With PBE, we obtain for a (001) surface slab of Cd (about 11 Å thick, with Mn for the outermost Cd) a workfunction of 3.67 eV.

Calculations on AlGa3InPAs4 (space group Cm) with r²SCANh (remark: doubtful: it includes the strain energy of another functional's geometry) yield a Ga4AlPAs4–In4AlPAs4 mixing energy (Imm2 endmembers as reference) of 10.33 meV/atom.

With PBEsol, we obtain for the (11-20) surface of CSi7 (space group P3m1) (5.4 Å film) a specific surface energy of 0.95 J m-2.

With PBEsol, we obtain for GaCuSe2 (space group P3m1) a lattice parameter a of 3.948 Å and a c-axis length of 6.444 Å.

With PBE, we obtain for a neutral Hf vacancy in a sheet of Hf2TiS6 (36-atom cell, from the pure elements) (remark: doubtful: it includes the strain energy of another functional's geometry) a defect formation energy of 8.84 eV.

With MS2, we obtain for a sheet of AuBr (space group P42/ncm) (1 layer) (remark: doubtful) a CBM effective mass of 1.74 m₀.

With PBE, we obtain for a neutral indium self-interstitial in AlGaInSb3 (space group Imm2) (30-atom cell) a calculated largest eigenvalue gap in the neighborhood of the Fermi level of 0.399 eV and a calculated HOMO-LUMO gap of 0.000 eV.

With HSE06@PBE, we obtain for a (110) film of MgTe (about 12 Å thick, with Se for the outermost Te) an EA of 3.70 eV.

With PBE+D3, we obtain for a Hg2SSe(11-20) slab (space group P3m1) (4.3 Å film) an EA of 3.96 eV.

Calculations on Zn6CdMgO8 (space group Imm2) with PBE yield an enthalpy of formation of -1.50 eV/atom.

Calculations on a neutral zinc-on-lithium antisite defect in Zn3Li (space group P6_3/mmc) (24-atom cell) with PBE (remark: doubtful) yield a DOS within ~0.4 eV of EF of 0.226 states/eV per atom.

Calculations on Mn2SrAs2 (space group P-3m1) with PBEsol (remark: not the ground state) yield a magnetic moment of 0.92 μB per atom.

Calculations on In3BN4 (space group P-43m) with PET-MAD-S 1.6 (machine-learned potential) yield a GH of 103.8 GPa, an isotropic Young's modulus in the Voigt–Reuss–Hill (VRH) scheme of 262.0 GPa, a highest zone-center phonon frequency of the computed cell of 707.4 1/cm and a BN–InN mixing energy (F-43m endmembers as reference) of 321.2 meV/atom.

Calculations on substitutional selenium on the arsenic site (site 3 of 3) in Al2AsSb (space group P1) (1 in 6) with PET-OMat-S (machine-learned potential) yield a ΔE_sub of 0.04 eV.

Calculations on a neutral nitrogen monovacancy in α-HfNCl (24-atom cell, from the pure elements) with LDA (remark: doubtful: it includes the strain energy of another functional's geometry) yield a defect formation energy of 5.39 eV.

Calculations on a Mo2AlKO8(10-10) slab (space group P-3m1) (9.7 Å film) with PBEsol yield a calculated band gap of 0.48 eV.

With PBEsol, we obtain for a TiCuO2(11-20) slab (space group R-3m) (4.4 Å film) a workfunction of 3.50 eV.

With PBE+D3(BJ), we obtain for substitutional lead on the gallium site in GaSbTe3 (space group R3m) (25% Pb) a DOS within ~0.4 eV of EF of 0.416 states/eV per atom.

With SevenNet-l3i5 (machine-learned potential), we obtain for CoAl6 (space group I4/mmm) a GH of 27.59 GPa, an isotropic Young's modulus in the Voigt–Reuss–Hill (VRH) scheme of 76.13 GPa, a c11 of 176.6 GPa, a c12 of 110.6 GPa, a c13 of 76.32 GPa and a c33 of 114.4 GPa.

Calculations on a rhombohedral Bi(11-20) slab (9.0 Å film) with PBEsol yield a mean nearest-neighbour distance of 3.038 Å, a slab thickness between the outermost nuclei of 6.555 Å and a closest atom–atom distance of 3.036 Å.

With PBE, we obtain for a neutral cobalt monovacancy (next to 8 Co and 4 Fe) in Co4Fe (space group I4/mmm) (25-atom cell, Co-rich) a defect formation energy of 1.85 eV.

With PBEsol, we obtain for Ge5SiN8 (space group F-43m) a calculated largest eigenvalue gap in the neighborhood of the Fermi level of 1.912 eV and a calculated HOMO-LUMO gap of 1.912 eV.

With PBE0@PBE, we obtain for an YF3(10-10) slab (space group P-3m1) (6.8 Å film) a valence band maximum below the vacuum level of 11.13 eV.

With LDA, we obtain for a neutral niobium-on-titanium antisite defect (site 2 of 2) in VNbTi2O8 (space group P1) (36-atom cell) (remark: doubtful: the moment doesn't fit the electron count, so bands are partly filled on this k-mesh) a calculated largest eigenvalue gap in the neighborhood of the Fermi level of 2.268 eV and a calculated HOMO-LUMO gap of 0.000 eV.

Calculations on a neutral tungsten-on-selenium antisite defect in W2S3Se (space group P3m1) (24-atom cell, from the pure elements) with LDA (remark: doubtful: it includes the strain energy of another functional's geometry) yield a defect formation energy of 5.97 eV.

With PET-OMat-S (machine-learned potential), we obtain for substitutional iridium on the cobalt site in CoFe6Mn (space group P4/mmm) (1 in 4) a ΔE_sub of 0.02 eV.

Calculations on ReMoS4 (space group Cm) with PBE (remark: doubtful: it includes the strain energy of another functional's geometry) yield an enthalpy of formation of -0.60 eV/atom.

With PET-MAD-S 1.6 (machine-learned potential), we obtain for GaInNSb (space group R3m) a bulk modulus B of 69 GPa.

Calculations on the (110) surface of CoNiCu (space group I4mm) (8.8 Å film) with r2SCAN yield a calculated band gap of 0.00 eV.

With PBEsol, we obtain for Al3GaSb4 (space group Pm) a volume per atom of 29.1 Å³/atom.

With PBE, we obtain for a Pb5SeTe4(100) slab (space group C2/m) (6.6 Å film) a mean nearest-neighbour distance of 2.976 Å, a slab thickness between the outermost nuclei of 5.305 Å and a closest atom–atom distance of 2.736 Å.

Calculations on SnBi2ZnO6 (space group R3) with PBEsol yield a lattice parameter a of 5.712 Å and a c-axis length of 14.20 Å.